Computed values

We ran harmonic transition-state theory on r2SCAN+rVV10//rev-vdW-DF2 on the elementary step CH3CH2I* → CH2CH2I* + H* on CO-covered Ru(0001) with 9.8 preadsorbed CO per nm² (supercell area of 1.02 nm²) (remark: the same calculation in rev-vdW-DF2 missed its lab check on clean surfaces' barriers; any barrier to entering the layer is left out; only an estimate, as no saddle converged; further bonds break past the saddle) and found that its log10 of the reaction probability per collision from the gas (300 °C, if the layer doesn't block it) is -0.4.

When the reaction MoOCl4* → MoCl4* + O* on Mo(321) precovered with 7.2 CO per nm² (1.11 nm² cell) is calculated with harmonic transition-state theory on r2SCAN+rVV10//rev-vdW-DF2 (remark: the same calculation in rev-vdW-DF2 missed its lab check on clean surfaces' barriers; the saddle has no imaginary mode on a rigid slab; the layer rearranges into a higher form than its reference, and a lower one may exist; any barrier to entering the layer is left out; may be too fast, as any rise to the separated fragments isn't counted; further bonds break past the saddle), the log10 of the reaction probability per collision from the gas (300 °C, if the layer doesn't block it) is 0.0.

When BH3* → BH2* + H* on Rh(211) precovered with 5.6 Cl/nm² (supercell area of 1.07 nm²) is calculated with harmonic transition-state theory on RPBE//rev-vdW-DF2 (remark: any barrier to entering the layer is left out), the log10 of the reaction probability per collision from the gas (300 °C, if the layer doesn't block it) is 0.0.